{"formula": "Pd2P4S5O7", "sg": "P1, No. 1", "xc": "r2SCANh", "remark": "doubtful: the cell and its end members may not have kept one structure", "alloy formation enthalpy from the Pmna parent compounds PdP2O6 and PdP2S6 [meV atom⁻¹]": -3.010}